r2SCAN+rVV10 predicts that the antipolar Pbca phase of HfO$_2$ with Al substituted on 12.5% of the cation sites and 3.12% of the O sites vacant for charge compensation (epitaxially strained to the (111) plane of the polar phase at -2% biaxial strain, in its own lowest-energy orientation, single Hf$_{28}$Al$_4$O$_{62}$ SQS) has a volume per cation site of 31.76 Å³ and a mean in-plane stress (positive if tensile) of -3.9 GPa.
r2SCAN+rVV10 gives polar orthorhombic (Pca21) ZrO$_2$ with Zn on 3.12% of the cation sites and compensating vacancies on 1.56% of the O sites (epitaxially strained to the (001) plane of the polar phase at +2% biaxial strain, in its own lowest-energy orientation, single Zr$_{31}$ZnO$_{63}$ SQS) a volume per cation site of 34.64 Å³ and a mean in-plane stress (positive if tensile) of 5.5 GPa.
r2SCAN+rVV10 gives layered hexagonal (held flat) BeO with Zn on 16.7% of the cation sites (stress-free, one quasi-random Be40Zn8O48 cell) a volume per cation site of 17.19 Å³ and a c/a ratio of 1.832.
r2SCAN+rVV10 gives Al,W co-doped antipolar orthorhombic Pbca HfO$_2$ with 12.5% Al and 6.25% W on the cation sites (zero stress, one Hf$_{26}$Al$_4$W$_2$O$_{64}$ special quasirandom structure (SQS)) a volume per cation site of 31.97 Å³.
r2SCAN+rVV10 gives the antipolar Pbca phase of HfO$_2$ with Ag substituted on 6.25% of the cation sites and 4.69% of the O sites vacant for charge compensation (zero stress, one Hf$_{30}$Ag$_2$O$_{61}$ special quasirandom structure (SQS)) a volume per cation site of 33.10 Å³.
r2SCAN+rVV10 predicts that wurtzite AlN co-doped with Zn on 4.17% of cation sites and O on 4.17% of anion sites (zero pressure, single Al$_{46}$Zn$_2$N$_{46}$O$_2$ SQS realization, uniform (no nucleation or domain walls) switching through the layered hexagonal structure) has a volume per cation site (at the transition state) of 19.67 Å³, a c/a ratio (at the transition state) of 1.297 and a computed band gap (at the transition state) of 3.7 eV.
r2SCAN+rVV10 gives rock-salt ZnO co-doped with 4.17 at.% Li and 4.17 at.% B (cation basis) (zero stress, one Zn$_{44}$Li$_2$B$_2$O$_{48}$ special quasirandom structure (SQS)) a volume per cation site of 19.23 Å³.
r2SCAN+rVV10 gives Pca21 ZrO$_2$ with S replacing 1.56% of the anions (Zr$_{32}$O$_{63}$S cell relaxed to zero stress, P reversal in 32 f.u., lowest-energy path obtained with no constraints imposed) a volume per cation site (at the transition state) of 34.24 Å³ and a computed band gap (at the transition state) of 3.7 eV.
r2SCAN+rVV10 gives polar orthorhombic (Pca21) ZrO$_2$ with V on 6.25% of the cation sites and N on 3.12% of the anion sites (zero stress, one Zr$_{30}$V$_2$O$_{62}$N$_2$ special quasirandom structure (SQS)) a volume per cation site of 33.82 Å³ and a mean polar displacement of the anions from their fluorite sites of 0.262 Å.
r2SCAN+rVV10 predicts that Hf$_{0.5}$Zr$_{0.5}$O$_2$:(Ge,Ti) in the polar Pca2₁ phase, on 3.12% and 3.12% of cation sites respectively (stress-free, single Hf$_{15}$Zr$_{15}$GeTiO$_{64}$ special quasirandom structure, lowest-barrier path found without constraints for polarization reversal in 32 formula units) (remark: the saddle is unconfirmed) has a volume per cation site (at the transition state) of 33.49 Å³ and a computed band gap (at the transition state) of 3.7 eV.
r2SCAN+rVV10 predicts that Al$_{0.75}$Sc$_{0.25}$N:Ca,O (rock salt, Ca cation fraction 4.17%, O anion fraction 4.17%) (zero stress, one Al$_{34}$Sc$_{12}$Ca$_2$N$_{46}$O$_2$ special quasirandom structure (SQS)) has a volume per cation site of 18.61 Å³.
r2SCAN+rVV10 predicts that polar o-ZrO$_2$ with 6.25% of the cations replaced by Sn (epitaxially strained to the (111) plane of the polar phase at 0% biaxial strain, in its own lowest-energy orientation, single Zr$_{30}$Sn$_2$O$_{64}$ SQS) has a volume per cation site of 33.87 Å³ and a mean in-plane stress (positive if tensile) of -0.3 GPa.